At the r2SCAN level, Nb$_{6}$WIr (Amm2, #38) shows a formation energy from the elements of -0.23 eV per atom. At the r2SCAN level, CoPt$_{9}$In$_{2}$ (P4/mmm, #123) shows an elastic stiffness constant C$_{11}$ of 295 GPa, an elastic stiffness constant C$_{12}$ of 198 GPa, an elastic stiffness constant C$_{13}$ of 190 GPa, an elastic stiffness constant C$_{33}$ of 293 GPa, an elastic stiffness constant C$_{44}$ of 85.1 GPa and an elastic stiffness constant C$_{66}$ of 90.7 GPa. At the r2SCAN level, Li$_{5}$MnN$_{4}$ (Pmmn, #59) shows an electron mass parallel to the c-axis of 1.3 m_0, an electron effective mass along [010] of 2.1 m_0 and an effective mass of electrons along the crystallographic a axis of 2.4 m_0. At the r2SCAN level, Ca2Co2Sn2C (C2/m) shows a number of electrons in occupied 3d states per Co atom of 7.9, an occupied Co 3d band center relative to the Fermi level of -2.14 eV, a number of electrons in occupied 5s states per Sn atom of 1.6, an occupied Sn 5s band center relative to the Fermi level of -7.69 eV, a number of electrons in occupied 5p states per Sn atom of 3.3 and an occupied Sn 5p band center relative to the Fermi level of -2.61 eV. At the r2SCAN level, Pd3PtIn4 (R3) shows a calculated electronic band gap of 0.00 eV. At the r2SCAN level, HfCo$_{2}$Cu (P4/mmm, #123) shows an electric field gradient (EFG) V$_{zz}$ at hafnium nuclei of -1.03 ×10²¹ V/m², an EFG asymmetry parameter η at the Hf site of 0.00, a magnitude of the Hf quadrupole coupling constant of 83.5 MHz, a Hf NQR frequency ν$_{NQR}$ (highest line) of 17.9 MHz, an electric field gradient (EFG) V$_{zz}$ at cobalt nuclei of 2.99 ×10²¹ V/m² and an EFG asymmetry parameter η at the Co site of 0.00. At the r2SCAN level, Ru$_{2}$AlGe (P4/mmm, #123) shows a D(E$_{F}$) of 0.48 per eV per atom. At the r2SCAN level, HfZr$_{2}$FeCu$_{2}$Al$_{3}$ (Amm2, #38) shows a DOS(E$_{F}$) (with SOC) of 0.74 per eV per atom and a cohesive energy E$_{c}$ including the spin-orbit interaction of 4.89 eV per atom. At the r2SCAN+rVV10 level, AgSb$_{5}$ (Cmmm, #65) shows a CIE L* of 93, a CIELAB a* (+ red, − green) of 0.00, a b* of -1 and a CIELAB chroma C* of 1. At the r2SCAN+U level, KMnCr2O8 (P-1) shows a calculated direct band gap of 1.43 eV. According to r2SCAN, Cu$_{5}$AgZn$_{6}$ (Cmmm, #65) has a Bader partial charge averaged over Cu sites of -0.15 e, a Bader partial charge averaged over Ag sites of -0.34 e and a Bader partial charge averaged over Zn sites of 0.18 e. At the r2SCAN level, Sr$_{2}$PdAlO$_{6}$ (I4/m, #87) shows an on-site magnetic moment m_Pd of 0.24 μB.